Simulation summary

## Si on C's site near the interface of SiO2 on the polar faces of 4H-SiC (model 3), 3.0 Å into the 4H-SiC from interface 2, the C face, (000-1), of 4H-SiC against SiO2, at a site bonded to 4 Si, Fermi level at the VBM of 4H-SiC, against Si and graphite
HSE06 hybrid DFT results
remark: one site in one model; not checked against measurements
ΔH_f (q = +2): 3.90 eV
ΔH_f (q = +1): 3.68 eV
ΔH_f (q = 0): 4.07 eV
ΔH_f (q = -1): 7.35 eV

## dissociation of adsorbed cyclo[CH₂CH₂CH₂CHCH] into cyclo[CH₂CH₂CHCHCH]* and H* on Si/Ti-terminated Ti₅Si₃(0001)
optB88-vdW//rev-vdW-DF2 results
remark: not checked against measurements; the program warned about an electronic state
ΔE_r (each adsorbed species calculated separately): -0.78 eV

## amorphous Al3O3N, reaction Al-N + NH3 → Al-NH2 + H-N of one molecule with one Al-N bond, at one 1.91 Å bond picked as typical, with the attacked Al bonded to 1 O and 3 N, and the leaving N to 4 Al at angles of 87°, 113° and 114° to the bond, with the molecule beside it, before it reacts
r2SCAN+rVV10 results
remark: a learned potential made the glass; other bonds change too
QTAIM charge of the attacked Al center: 2.43 e
q_Bader(leaving N): -2.38 e
Bader charge of the molecule-derived N: -1.54 e
atoms-in-molecules (AIM) net charge of the transferred hydrogen: 0.44 e

## clean Si₀.₅Ge₀.₅(001)-2×1, band of the Si-Si stretch of SiH2 bonded to two Si (mixed with the Si-Si stretch of SiH3 bonded to Si; one mode per cell) at the reacting site after the step Si2H6(g) → Si2H5* + H* (at the two atoms of one dimer (bare Si and bare Si)), simulation cell of 2.5 nm²
rev-vdW-DF2 results
remark: not checked against measurements; the product may have lower forms
infrared band strength per cell for out-of-plane polarisation: 0.3 km/mol

## amorphous 1:1:2 indium-gallium-zinc oxide, O atom (neighbours Ga at 1.85 Å (which has 4 O), Zn at 1.92 Å (5 O), In at 2.04 Å (5 O); 3.28 Å from the defect) at an O vacancy (charge 0; the missing O was bonded to 1 In, 1 Ga and 2 Zn; nearest metals Ga at 1.6 Å, In at 1.6 Å, Zn at 2.7 Å, Zn at 2.9 Å and Ga at 3.1 Å)
LAK on r2SCAN geometries results
remark: such values missed their lab check; a learned potential made the glass
nuclear quadrupole coupling constant C_Q of ¹⁷O: 5.07 MHz
asymmetry parameter η of the electric field gradient tensor: 0.22

## H-saturated Si(111) (one H per surface Si) after addition of 10.4 H/nm², recoil ejection of H from the surface, single trajectory, topmost H bonded to 1 surface Si atom and given 3.809 eV of kinetic energy along the outward normal, 1.15 nm² supercell, T = 0 K
r2SCAN molecular dynamics results
magnetization integrated over the atomic spheres of the H at 2.11 fs: 0.00 Bohr magnetons
magnetization integrated over the atomic spheres of the H at 4.92 fs: 0.00 Bohr magnetons
magnetization integrated over the atomic spheres of the H at 9.26 fs: 0.32 Bohr magnetons
magnetization integrated over the atomic spheres of the H at 14.45 fs: 0.36 Bohr magnetons

## clean Pt(111), Cl atom (bonded to 3 Pt of the surface) of reacted Si2Cl6 (split into Cl3Si (on Pt), Cl2Si (on Pt) and Cl (on Pt)), at a coverage of 0.94/nm²
PBEsol ΔSCF on r2SCAN+rVV10 geometries results
remark: its lab check passed, but had no case like this; other products may be lower
Cl 2p3/2 binding energy (referenced to the Fermi level, calibrated to one measured line): 198.48 eV

## As dangling bond (backed by two Ga and one In) with added OH near the interface of Al2O3 on In0.5Ga0.5As(110), 0.6 Å deep in In₀.₅Ga₀.₅As, from interface 1 at its top (110) face bordering Al₂O₃
TASK results
remark: one site in one model; one charge is only metastable; a lower structure may be missing; the passivant also bonds to other atoms; the passivant doesn't stay bonded at the defect; the defect moves or rebonds away from this site; a nearby site is lower; a lower state of another sort isn't counted; its depth differs with its charge; the same calculation in HSE06 missed its lab check
Fermi level position above the In₀.₅Ga₀.₅As VBM where the stable charge state changes between 0 and -1: -0.57 eV

## 4H-SiC (P63mc) doped with 7.6×10²⁰ cm⁻³ O (1.56% of the Si sublattice), neutral dopants in a periodic cell, on a hexagonal site adjacent to 4 C, pure-host r2SCAN lattice, site symmetry m, spin-orbit coupling excluded
HSE06 on r2SCAN geometries results
remark: not checked against measurements; another form is close in energy, and other methods may prefer it
calculated ⟨E⟩ − E_v of the majority-spin impurity band in the bandgap: 0.33 eV
calculated lower edge of the majority-spin in-gap impurity band relative to the VBM: 0.23 eV
calculated top of the majority-spin in-gap impurity band relative to the VBM: 0.48 eV
occupancy of the majority-spin in-gap impurity band: 100 %
projection of the spin-up (majority) in-gap impurity band onto the O atom: 19 %
degree of localisation of the majority-spin in-gap impurity band on the atoms neighbouring O: 43 %

## O adatom on Rh(100)
r2SCAN+rVV10 results
remark: the program warned about an electronic state
d(ad–Rh), shortest, most stable site: 2.12 Å
elevation above the unadsorbed surface's outermost atom at the energetically lowest site: 1.02 Å
Bader charge at the preferred adsorption site: -0.86 e
adatom local spin magnetic moment, magnitude, by Hirshfeld analysis at the energetically most favorable site: 0.00 Bohr magnetons

## amorphous In-Zn mixed oxide with a molar In-to-Zn ratio of 1:1, O atom (neighbours Zn at 1.90 Å (which has 4 O), Zn at 1.96 Å (3 O), In at 2.05 Å (6 O), Zn at 2.29 Å (4 O); 2.52 Å from the defect) at an O vacancy with one H 2.3 Å away (charge -1; as H on metal; the missing O was bonded to 1 In and 3 Zn; the metals nearest to the vacant site are In at 1.9 Å, Zn at 2.0 Å, Zn at 2.2 Å, Zn at 2.2 Å and In at 3.0 Å)
r2SCAN meta-GGA results
remark: such values missed their lab check; a learned potential made the glass; it may ionize in a larger cell; metals trap two of the electrons, and in HSE06 such forms are almost never as stable as charge +1
nuclear quadrupole coupling constant C_Q of ¹⁷O: 1.89 MHz
asymmetry parameter η of the electric field gradient tensor: 0.63

## a-In₂O₃, 108 O atoms, quenched, defect-free, sample ID 7
HSE06 on r2SCAN geometries results
remark: such values missed their lab check; a learned potential made the glass
average magnitude of the ¹⁷O quadrupole coupling constant C_Q over all O atoms: 3.36 MHz
mean absolute ¹⁷O quadrupolar coupling constant C_Q over the 44 sites coordinated by 3 metal atoms: 4.75 MHz
mean absolute ¹⁷O quadrupolar coupling constant C_Q over the 64 sites coordinated by 4 metal atoms: 2.40 MHz

## amorphous Ga2O3, O atom (bonded to 3 Ga; to 4 Ga without the defect; 2.36 Å from the defect) at interstitial H (charge -1; as a hydroxyl; nearest metals Ga at 2.3 Å, Ga at 2.3 Å, Ga at 2.4 Å, Ga at 2.5 Å and Ga at 2.9 Å)
HSE06 on r2SCAN geometries results
remark: such values missed their lab check; a learned potential made the glass; metals trap two of the electrons; includes a lasting rearrangement of the glass
nuclear quadrupole coupling constant C_Q of ¹⁷O: 4.42 MHz

## oxygen-deficient ferroelectric o-phase ZrO₂ (Pca2_1), uncompensated, O-site vacancy fraction 3.12%, epitaxially matched to polar-phase (111) at 0% in-plane biaxial strain, oriented to minimize its own energy, Zr₃₂O₆₂ cell
DFT (PBEsol) results
remark: not checked against measurements
minimum pseudocubic lattice parameter: 5.049 Å
intermediate pseudocubic lattice parameter: 5.051 Å
longest pseudocubic axis: 5.252 Å

## dissociation of adsorbed HCOOH into adsorbed CHOH and O on Ru(10-15) at an EtCp precoverage of 1.8 nm⁻², A = 1.69 nm²
optB88-vdW//rev-vdW-DF2 results
remark: the same calculation in rev-vdW-DF2 missed its lab check on clean surfaces' barriers
reverse activation barrier from the separately adsorbed products: 1.64 eV

## Sc(Me-amd)3 adsorbed on Al/Sc-terminated Al3Sc(111) precovered with 2.5 CH3CH(CH2)CH3 per nm², 2.03 nm² cell, Me-amd: N,N'-dimethylacetamidinate
rev-vdW-DF2 results
Bader charge on the adsorbate (net): -0.50 e
ΔΦ_ads: -0.92 eV
highest harmonic vibrational frequency of the adsorbate: 3080 cm^-1

## CdSe [P6₃mc, no. 186], substitutional Zn solute on the Cd site at the (0001) deformation fault (I2), 0 charge state, referenced to the corresponding site in the bulk
HSE06 on r2SCAN geometries (VASP) results
remark: not checked against measurements
E_site at d = 0.4 Å from the fault center (cation-face side, cubic layer): -0.003 eV
site energy at 3.1 Å from the fault center toward the anion face (cubic stacking): -0.001 eV

## gas-phase reaction Hf(MeCp)2(CH3)2 + cyclo[NHSiH2NHSiH2] → Hf(NHSiH2NHSiH2CH3)(MeCp)2(CH3), second reactant: a molecular model of a silazane ring of two Si; surface modeled: silicon nitride
transition-state theory with Eckart tunneling on ωB97M-V//ωB97X-D3(BJ) results
remark: not checked against measurements; a structure keeps a stray imaginary mode
log10 of the per-collision reaction probability at 100 °C in the high-pressure limit: -15.0
log10 of the per-collision reaction probability at 200 °C in the high-pressure limit: -13.5
log10 of the per-collision reaction probability at 300 °C in the high-pressure limit: -12.6
log10 of the per-collision reaction probability at 400 °C in the high-pressure limit: -11.9

## In6 cluster on Ag(111), unreacted with the surface
RPBE results
remark: the same calculation in r2SCAN+rVV10 missed its lab check; a larger cell may hold a lower, longer shape
energy difference between heaped or upright and flat-lying structures (former minus latter): 0.45 eV

## gaseous SiBr2, name: dibromosilylene
G0W0@ωB97X-D3(BJ)//ωB97X-D3(BJ) results
E_B of occupied level 1 (numbered from the HOMO, degenerate levels grouped): 9.7 eV
E_B of occupied level 2 (numbered from the HOMO, degenerate levels grouped): 10.7 eV
E_B of occupied level 3 (numbered from the HOMO, degenerate levels grouped): 11.1 eV
E_B of occupied level 4 (numbered from the HOMO, degenerate levels grouped): 12.0 eV
E_B of occupied level 5 (numbered from the HOMO, degenerate levels grouped): 12.2 eV
E_B of occupied level 6 (numbered from the HOMO, degenerate levels grouped): 13.1 eV

## amorphous In-Zn mixed oxide with a molar In-to-Zn ratio of 1:3, O atom (bonded to 4 Zn; 3.02 Å from the defect) at an O vacancy holding two H (charge +2; as one H on metal and a hydroxyl; the missing O was bonded to 1 In and 3 Zn; nearest metals In at 1.9 Å, Zn at 2.2 Å, Zn at 2.2 Å, Zn at 2.3 Å and In at 3.3 Å)
r2SCAN meta-GGA results
remark: such values missed their lab check; a learned potential made the glass
nuclear quadrupole coupling constant C_Q of ¹⁷O: 2.14 MHz
asymmetry parameter η of the electric field gradient tensor: 0.58

## gaseous AlMe(NH3), name: ammine(methyl)aluminium
binary-encounter-Bethe (BEB) theory on G0W0 levels//ωB97X-D3(BJ) results
remark: this method missed its lab check
maximum total electron-impact ionization cross section: 11.4 Å²

## 2H-phase MoSe₂ (P63/mmc) with 4.17% Mn-for-Mo substitution (dopant concentration 6.7×10²⁰ cm⁻³), bulk van der Waals crystal, ordered neutral dopants, lattice fixed at undoped-host r2SCAN+rVV10 values, mm2 (C2v) site, without spin-orbit coupling
LAK on r2SCAN+rVV10 geometries results
remark: not checked against measurements; another form is close in energy, and other methods may prefer it; the valence band edge is ill-defined
calculated first moment of the lowest majority-spin in-gap impurity band above the VBM: 0.16 eV
calculated minimum energy of the lowest spin-majority impurity band in the band gap, measured from the valence band maximum: 0.09 eV
calculated upper edge of the lowest impurity band for majority spin in the forbidden gap relative to the valence-band top: 0.19 eV
occupancy f of the lowest majority-spin impurity band (IB) in the gap: 100 %
localization on Mn of the lowest majority-spin impurity band in the gap: 9 %
weight on atoms neighboring Mn of the lowest majority-spin impurity band in the band gap: 13 %

## Al/Cu-terminated θ-CuAl₂(101) slab with adsorbed CO, A = 1.41 nm²
rev-vdW-DF2 results
remark: not checked against measurements; the surface itself rearranges; at best metastable in rev-vdW-DF2; a forced packing, past saturation
coverage-averaged adsorption energy at 17.1/nm², per adsorbate, negative when stable: -0.41 eV

## amorphous 2:1:2 indium-gallium-zinc oxide, Ga atom (bonded to 4 O; 3.54 Å from the defect) at an O vacancy (charge +2; the missing O was bonded to 2 In and 1 Zn; nearest metals In at 2.2 Å, In at 2.3 Å, Zn at 2.5 Å, Zn at 2.9 Å and Ga at 3.5 Å)
LAK on r2SCAN geometries results
remark: such values missed their lab check; a learned potential made the glass
C_Q(⁷¹Ga): 24.4 MHz

## Ti(CH₃)Cl₃* on Al-terminated Al₃Ti(110) precovered by CH₃CH(CH₂)CH₃* at 3.6 nm⁻², A = 1.4 nm²
rev-vdW-DF2 results
adsorbate Ti–C bond length: 2.04 Å
adsorbate C–H bond length: 1.10 Å
longest Ti-Cl bond length in the adsorbate: 2.22 Å

## amorphous Ga-Zn mixed oxide with a molar Ga-to-Zn ratio of 1:1, Zn atom (bonded to 4 O; to 5 O without the defect; 2.06 Å from the defect) at an O vacancy (charge +2; the missing O was bonded to 2 Ga and 1 Zn; nearest metals Zn at 2.1 Å, Ga at 2.1 Å, Ga at 2.5 Å, Ga at 3.1 Å and Ga at 3.7 Å)
r2SCAN meta-GGA results
remark: not checked against measurements; a learned potential made the glass; includes a lasting rearrangement of the glass; without the cell's charged background, about 0.2 eV higher per unit of positive charge; with the core hole its sign may differ
initial-state Zn 1s core-level binding energy shift relative to the Zn average in the defect-free film: -0.14 eV
Zn 1s BE shift (initial state only, same atom, defective minus pristine): -0.17 eV

## surface reaction CH₄* → CH₃* + H* on aluminum-terminated D023-ZrAl₃(110)
rev-vdW-DF2 results
transition-state C–H bond length for the bond being broken: 1.52 Å
magnitude of the imaginary vibrational wavenumber at the saddle point, slab kept rigid: 1279 cm^-1
q_ads(TS), net Bader charge: -0.86 e
ZPVE correction to the forward barrier height: -0.15 eV

## surface-bound O₂ on aluminum-terminated NiAl(100)
RPBE//rev-vdW-DF2 results
remark: the same calculation in rev-vdW-DF2 missed its lab check on binding energies; some starts fell apart, so it may be short-lived
G_ads (harmonic), 10 Pa, 200 °C: -2.11 eV
G_ads (harmonic), 10 Pa, 300 °C: -1.87 eV
G_ads (harmonic), 10 Pa, 400 °C: -1.64 eV

## Pca2_1 ZrO₂ (011) slab in vacuum (8 cation layers), polar direction c, strained -1.5% along both in-plane directions, no surface passivation
HSE06 on r2SCAN+rVV10 geometries results
remark: not checked against measurements; it may have no barrier to the lower form; only metastable; the k-mesh can miss a band edge
ionization potential (IP) on the positive-polarization side: 5.06 eV
ionization potential (IP) of the negative polar face: 7.01 eV
P+ surface electron affinity: 1.44 eV
electron affinity (negative polarization face): 3.40 eV
calculated band-gap energy (counting any surface states): 3.62 eV

## gaseous MoCl3(NCMe)2⁻, quintet, in loosely held pieces, anion of: bis(acetonitrile)trichloromolybdenum
B2GP-PLYP-D3(BJ)//ωB97X-D3(BJ) results
remark: a ground state's spin is unsure
spin-state splitting E_triplet − E_quintet (no ZPE): -0.04 eV

## initially clean m-HfO₂(-111) with an adsorbed HCl density of 5.3 × 10¹⁴ cm⁻², removal of one surface atom as H2O(g), cell area 1.31 nm²
rev-vdW-DF2//r2SCAN+rVV10 results
remark: not checked against measurements; a rebuilt layer, which a real surface needn't reach; an upper bound
ΔE_rem (minimum over sites found, any ligands supplied by the surface): 1.34 eV